According to HSE06 ΔSCF on r2SCAN geometries, a S substitutional on C adjacent to a B substitutional on C in 4H-SiC (4H polytype, charge +1, on the C site with 4 Si at 1.89 Å and the C site with 4 Si at 1.88 to 1.90 Å, atom: S with 4 Si at 2.17 to 2.20 Å, part of the defect) (remark: such values missed their lab check, which had only other elements) has a S 2p core-level binding energy shift relative to substitutional S on the C site in charge state +2 of -0.53 eV.